Simulation summary

When the gas-phase formation of MoHCl3 and AlH2Cl from MoCl4 and AlH3 via ligand exchange is calculated with r²SCAN-D4//ωB97X-D3(BJ) (remark: not checked against measurements), the ΔHr(T = 298 K) is -53.4 kJ/mol. We ran RPBE//r²SCAN+rVV10 on β-Si3N4(0001) (6.0 NH2 nm⁻², 6.0 NH nm⁻²) covered with 4.0 nm⁻² of adsorbed HCl (1.50 nm² surface cell) and found that its change in the vacuum level from the unmodified surface, with potentials aligned deep in the slab is 1.92 eV. When the aqueous equilibrium [Fe(C6H4O2)(H2O)4]⁺ ⇌ [Fe(C6H4O2)(OH)(H2O)3] + H⁺ (ligand, in any protonation state: catecholate) is calculated with PBE0-D3(BJ)/SMD//B3LYP-D4 with no outer waters and a literature proton hydration energy (remark: the same calculation in ωB97M-V/SMD missed its lab check; the method's mean absolute error on like measurements is 4.1 log units; a ligand is largely a radical, so the oxidation state is only formal), the negative base-10 logarithm of the acid dissociation constant at 25 °C is 8.9. We ran LDA on r²SCAN+rVV10 geometries on Zr substituting for Al at the 180° domain wall on (10-10) in wurtzite AlN (IDB* (zigzag) domain wall, total defect charge q = +1, one per 185 Å² of wall area, no bowing or kinks during wall motion) (remark: not checked against measurements) and found that its domain-wall motion barrier without the defect, for the same wall area is 5.791 eV. When amorphous indium gallium oxide (In:Ga = 1:1 in atomic ratio) with interstitial hydrogen (180-atom cell, configuration 4, Fermi energy at the conduction band edge, ½H2 reference) is calculated with DD-PBE0 (remark: a learned potential made the glass; not checked against measurements), the defect formation energy at the lowest-energy site, q = +1 is -0.78 eV and the most-stable-site formation energy (charge -1, only hydridic H counted at -1) is 0.18 eV. We ran PBEsol (partly with r²SCAN force constants) + T-matrix and Boltzmann transport on the Zn_Si defect in 4H-SiC (4H phase, Si h-site, charge q = 0, 2 unpaired spins, isotropic average) (remark: the same calculation in r2SCAN missed its lab check; leaves out scattering by the defect's spin or reorientation; rough, as its electronic state depends on the k-points; sensitive to a small gap between the defect's levels) and found that its defect concentration nd that lowers κL by 10% at 300 K is 1.8e+18 cm^-3 and its defect concentration nd that lowers κL by 50% at 300 K is 4.7e+19 cm^-3. We ran a collision-limit estimate on ωB97M(2)//PBE0-D3(BJ) on the gas-phase reaction Ge(iPr)Cl3 → GeCl3 + iPr (remark: not checked against measurements) and found that its upper limit of log10 k∞ (k∞ in s⁻¹) at 200 °C is -15.4, its upper limit of log10 k∞ (k∞ in s⁻¹) at 300 °C is -9.2 and its upper limit of log10 k∞ (k∞ in s⁻¹) at 400 °C is -4.9. When the reaction Pt(CH3)3(Cp)* → Pt(CH3)3* + (Cp)* on Si-terminated PtSi(011) (axes b < a < c) is calculated with optB88-vdW//rev-vdW-DF2 (remark: this method puts whole depositions too far uphill), the surface reaction energy ΔE, each adsorbate in its own cell is -1.86 eV.